r²SCAN gives a W₂MoVO₈(010) slab (Cmm2, No. 35) (3.4 Å thick) (remark: doubtful) a surface energy of 1.37 J/m². PET-OMat-S (machine-learned potential) gives Zr₄PtGa (I422, No. 97) a bulk modulus of 109 GPa. LDA predicts that a Mg₄Ag₃Ge(112̄0) slab (R3̄m, No. 166) (11.6 Å thick) has a density of states within about 0.2 eV of the Fermi level of 0.355 states/eV per atom. r2SCAN+rVV10 gives neutral oxygen in an interstitial position in Al₃BN₂P₂ (P3m1, No. 156) (32-atom supercell, elemental reference states) a formation energy of -2.31 eV. LDA predicts that RuRhNiAl₃ (P4mm, No. 99) has a formation energy of -0.84 eV per atom. HISS gives a TiMoAlC(112̄0) slab (P6₃mc, No. 186) (6.0 Å thick) (remark: doubtful: it includes the strain energy of another functional's geometry) a surface energy of 2.81 J/m². HSE06 predicts that iodine replacing bromine (3-fold site) in Cs₃Li₂Br₅ (Cm, No. 8) (1/15 substitution) has a substitution energy of 0.66 eV. OFR2 predicts that BaHg₂ (Imma, No. 74) has a density of states within about 0.4 eV of the Fermi level of 0.735 states/eV per atom. PBEsol gives hafnium replacing tantalum (next to 4 Ir and 4 Mo) in Ta₄Mo₃Ir (Pmmm, No. 47) (25% Hf doping) (remark: doubtful: the average over energy may be far from the value at the Fermi level itself, and can even change the other way) a density of states within about 0.4 eV of the Fermi level of 0.607 states/eV per atom. HSE06 predicts that the (001) surface of Ba2Pb (Pnma) (10.6 Å film) has a work function of 2.28 eV. r2SCAN+SOC predicts that a PtPd₅(010) slab (C2/m, No. 12) (12.4 Å thick) has a work function of 4.88 eV. DD-RSH-CAM predicts that sulfur replacing oxygen (site 1 of 2) in hexagonal barium metatitanate (1/18 substitution) has a theoretical widest gap near the Fermi level of 2.792 eV and a theoretical gap between filled and empty levels of 2.792 eV. Experimentally, undoped BaTiO3 (tetragonal, P4mm) has a band gap of 3.2 eV.